Calculated properties

A15 AuTa3, Sc_{Ta} center, 16.7% Sc
functional: HISS
density of states within about 0.4 eV of the Fermi level: 0.595 states/eV per atom

lithium silver molybdenum oxide (LiAgMoO4) (space group I-4), (100) slab, 5.0 Å film
functional: HSEsol
calculated band gap: 4.4 eV

yttrium chromium silver carbide (Y2CrAgC) (space group P4/mmm), v_{Ag}^{×} center, 30-atom cell
functional: PBEsol
density of states within about 0.4 eV of the Fermi level: 0.636 states/eV per atom
spin polarisation near the Fermi level: -18.10 %
net spin moment of the cell: 13.86 μB
largest spin moment on one atom: 2.029 μB

strontium nickel phosphide (SrNi5P2) (space group Immm), (010) slab, 12.9 Å film
functional: r²SCAN
work function: 3.5 eV

intermetallic Hf2V3Fe (space group R-3m)
functional: HSE06
density of states within about 0.4 eV of the Fermi level: 0.743 states/eV per atom

intermetallic TaW5Mo6 (space group Immm), v_{W}^{×} center (site 1 of 3), 24-atom cell
functional: r2SCAN+SOC
density of states within about 0.4 eV of the Fermi level: 0.569 states/eV per atom

ordered In3Se0.75S0.25 (space group R-3m)
functional: HSE06
volume: 27 Å³ per atom

ordered BaIn0.5Ga3.5 (space group P-4m2), Ba_{Ga}^{×} center (site 2 of 5), 30-atom cell
functional: AM05
density of states within about 0.4 eV of the Fermi level: 0.312 states/eV per atom

niobium gallium antimonide (Nb5Ga2Sb) (space group I4/mcm), v_{Nb}^{×} center (11-fold site), 32-atom cell, from the pure elements
functional: SevenNet-l3i5 (machine-learned potential)
defect formation energy: 1.8 eV

Re2Mo2S7Se (space group Pm), v_{Mo}^{×} center (next to 5 S and 1 Se), 24-atom cell
functional: r2SCAN+D3(BJ)
density of states within about 0.4 eV of the Fermi level: 0.461 states/eV per atom

HfZrSiGeO8 (space group I-4m2)
functional: PBEsol
mean electronic relative permittivity: 4.233
long-wavelength refractive index (mean over directions): 2.057
birefringence (extraordinary less ordinary index): 0.084

Ti2In (space group I4/mmm), Zn substituting for In, 1 in 9
functional: PET-OMat-S (machine-learned potential)
substitution energy: 0.1 eV

niobium nitride (NbN) (space group P-62m)
functional: HSE06
density of states within about 0.4 eV of the Fermi level: 0.101 states/eV per atom

tantalum tungsten boride (Ta3WB4) (space group Cm)
functional: MACE-MPA-0 (machine-learned potential)
transverse speed of sound in a polycrystal: 3.786 km/s
elastic Debye temperature: 561.5 K

CuSbS2 (space group P-1), neutral S vacancy (3-fold site), 32-atom cell
functional: r²SCAN
mean outward shift of the defect site's first shell of neighbours: 0.121 Å
largest shift of a host atom: 0.979 Å

In6P4AsSb (space group C2), O_{i}^{×} center, 36-atom cell
functional: DD-r2SCANH
calculated widest gap near the Fermi level: 0.962 eV
calculated gap between filled and empty levels: 0.962 eV

intermetallic Co5Cu2 (space group C2/m)
functional: BLYP
remark: doubtful: it includes the strain energy of another functional's geometry
energy of formation: 0.1 eV per atom

Au6AgIn2, (100) film, about 9 Å thick
functional: r²SCAN
work function: 4.5 eV

Zn3SSeTe(100) surface (space group Imm2), 10.1 Å film
functional: r2SCAN+D3(BJ)
ionization potential: 5.5 eV

cesium sodium hydride (CsNa2H3) (space group Immm), Ca_{Na} center, 1 in 18
functional: r2SCAN+rVV10
substitution energy: 0.6 eV

Zn3As2O8 (space group P-1)
functional: vdW-DF-cx
remark: doubtful: it includes the strain energy of another functional's geometry
energy of formation: -1.5 eV per atom

PNO (space group P3_2), C_{N} center, 11.1% C
functional: HSE06
calculated widest gap near the Fermi level: 3.692 eV
calculated gap between filled and empty levels: 2.246 eV
net spin moment of the cell: 1 μB
largest spin moment on one atom: 0.420 μB

potassium sodium thallium oxide (KNaTl2O2) (space group Cm), (010) slab, 3.5 Å film
functional: HSE06
mean distance to the nearest neighbour: 2.233 Å
distance between the film's outermost nuclei: 4.844 Å
shortest distance between two atoms: 2.181 Å

LaNiGa3 (space group I-4m2), (100) surface, 4.2 Å film
functional: HSE06
remark: doubtful: it includes the strain energy of another functional's geometry
surface energy: 1.1 J/m²